Simulation summary

The Sc-Zr pair (Sc$_\text{Al}$–Zr$_\text{Al}$) in aluminium nitride (charge -1, spin 1, about Cs symmetry, nucleus: Al with 4 N at 1.84 to 1.90 Å, 3.19 Å from the atom with the most spin, mean of 2 alike) was studied in DD-PBE0 on HSE06 geometries (remark: the isotropic part lacks core polarization), where its a$_{iso}$(²⁷Al) equals 3.12 MHz and its ²⁷Al dipolar hyperfine coupling b (A$_{∥}$ = a$_{iso}$ + 2b) equals 0.41 MHz.

The Ca-Zn pair (Ca$_\text{Al}$–Zn$_\text{Al}$) in corundum (aluminum(III) oxide) (charge -1, spin 1/2, about C1 symmetry, nucleus: Al with 6 O at 1.85 to 1.98 Å, 1.85 Å from the atom with the most spin) was studied in r2SCAN on HSE06 geometries (remark: the isotropic part lacks core polarization), where its a$_{iso}$(²⁷Al) equals -13.8 MHz and its ²⁷Al dipolar hyperfine coupling b (A$_{∥}$ = a$_{iso}$ + 2b) equals 0.68 MHz.